Simulation summary

[ωB97M-V/SMD//B3LYP-D4 with no outer waters] [Fe(C5H7O2)(OH)(H2O)3]⁺ in aqueous solution, octahedral, sextet, ligand bound by 2 carbonyl O; ligand, in any protonation state: acetylacetonate: IAO partial charge of Fe = 1.89 e, intrinsic atomic orbital charge on the acetylacetonate ligand = -0.60 e, hydroxide ligand IAO charge = -0.62 e, average H2O ligand charge (IAO) = 0.11 e, charge of the most positive hydrogen atom in the intrinsic atomic orbital basis = 0.441 e, spin density condensed to the iron atom = 4.30
[HSE06 hybrid DFT] HfSiO4 [I41/amd, no. 141], Zn dopant on a Si site, Δμ_i = 0 for all elements, relative to the elemental phases (remark: not checked against measurements): formation energy (E_F = E_g/2) = 5.99 eV, most stable charge state with the Fermi level at midgap = -2 e, E_form at the VBM (q = -1) = 11.57 eV, E_form at the VBM (q = -2) = 13.20 eV
[r2SCAN+rVV10] (10-10) surface of GaN with one NH2 group bonded to each outermost gallium and one hydrogen atom to each outermost nitrogen, band of the antisymmetric Ga-N stretch of NH bonded to three Ga (mixed with the skeletal bend at NH bonded to three Ga; skeletal bend at Ga bonded to four N; 11 modes per cell), computational cell 1.0 nm² in area: average bond length for the stretching mode = 1.949 angstrom, axial component of the bond's Cartesian interatomic force constant = 8.7 eV/Å²
[RPBE//rev-vdW-DF2] the reaction Ru(PhEt)(chd)* → Ru(PhEt)* + chd* on Ru(0001) precovered with 1.3 PhEt per nm², 1.59 nm² cell, PhEt: ethylbenzene, chd: 1,3-cyclohexadiene (remark: the path may rise further; any barrier to entering the layer is left out; only an estimate, as no saddle converged): transition-state level on the energy profile, with the gas-phase reactant as zero = 2.37 eV
[detailed balance with unit sticking on optB88-vdW//rev-vdW-DF2] WOF/W(110) (remark: the same calculation in rev-vdW-DF2 missed its lab check on binding energies): log10 of the rate constant for desorption in s⁻¹ at 200 °C = -47.7, log10 of the rate constant for desorption in s⁻¹ at 300 °C = -36.2, log10 of the rate constant for desorption in s⁻¹ at 400 °C = -28.2
[r2SCAN+rVV10] adsorbate-free Al (111) facet, Cl atom (bonded to Al, and to Al of the surface; one of 2 alike) of intact adsorbed AlCl3, surface concentration Γ = 0.91 nm⁻²: internuclear distance of the chlorine-aluminum bond = 2.24 angstrom, bond length between adsorbate Cl and surface Al = 2.53 angstrom, z − z(top heavy atom of the adsorbate-free surface) = 2.7 angstrom
[r2SCAN meta-GGA] GaInZnO4 [R3m, no. 160], ordered arrangement assumed, O-site local environment: 1 × Ga, 3 × In: shortest O–Ga interatomic distance = 1.95 angstrom, O–Ga stretching force constant for the nearest Ga atom = 5.6 eV/Å², O–In distance to the 3 nearest In neighbors = 2.20 angstrom, O–In stretching force constant for the 3 nearest In neighbors = 4.2 eV/Å²
[rev-vdW-DF2//r2SCAN+rVV10] a-Si2N2O with NH2, OH and NH surface densities of 1.7, 3.4 and 3.4 nm⁻², reaction O-H* + SiCl4 → O-SiCl3* + HCl, 1.18 nm² of surface per supercell (remark: not checked against measurements; its edge-sharing tetrahedra may be unusually reactive; one patch of a glass that a learned potential made; the slab has a lower form): reaction energy to the adsorbed products, relative to the separated reactants = -0.48 eV, energy of the separated products relative to the separated reactants = -0.53 eV, desorption energy of the gaseous by-product = -0.05 eV
[rev-vdW-DF2] Al(acac)I adsorbed on Al/Ir-terminated IrAl(110), acac: acetylacetonate: total net Bader charge summed over the adsorbate atoms = -0.20 e, ΔΦ (after minus before adsorption) at one adsorbate per 1.02 nm² = -0.61 eV, largest harmonic frequency of the adsorbed species = 3042 cm⁻¹
[r2SCAN+rVV10] freestanding (101)-oriented Hf0.5Zr0.5O2 thin film 12 cation layers thick, cut from the ferroelectric orthorhombic Pca2_1 phase, P along c, Hf and Zr ordered on alternate planes, 1×2 in-plane supercell, transfer of 1 O²⁻ per 74 Å² from the negative side to the positive side (remark: not checked against measurements): (d_7,8 − d_bulk)/d_bulk for cation planes numbered from the +P face = -0.4 %, (d_8,9 − d_bulk)/d_bulk for cation planes numbered from the +P face = 0.3 %, (d_9,10 − d_bulk)/d_bulk for cation planes numbered from the +P face = -0.5 %, (d_10,11 − d_bulk)/d_bulk for cation planes numbered from the +P face = 3.5 %, (d_11,12 − d_bulk)/d_bulk for cation planes numbered from the +P face = -8.2 %
[DD-PBE0] interstitial O in amorphous Ga-Zn oxide (Ga:Zn = 5:1), at a site where it rests at charge 0 as a peroxide ion, with O bonded to Ga at 2.06 Å, Ga at 2.07 Å, and O bonded to Ga at 1.93 Å, Ga at 2.06 Å, Fermi level at the conduction band minimum, against ½O2 (remark: a learned potential made the glass; not checked against measurements, and a related check on crystals missed; a single hole may be bound too weakly; one site in one model): formation energy in charge state -1 = -0.84 eV
[LAK on r2SCAN geometries] amorphous In-Ga-Zn oxide (In:Ga:Zn = 4:1:1), O atom (neighbours Ga at 1.85 Å (which has 4 O), In at 2.16 Å (6 O), In at 2.16 Å (5 O); 2.09 Å from the defect) at an O vacancy (charge +2; the missing O was bonded to 2 In and 1 Ga; nearest metals In at 2.1 Å, In at 2.2 Å, Ga at 2.2 Å, In at 3.2 Å and In at 3.9 Å) (remark: such values missed their lab check; a learned potential made the glass): ¹⁷O NMR quadrupolar coupling parameter C_Q = 4.16 MHz, quadrupole asymmetry parameter η = 0.41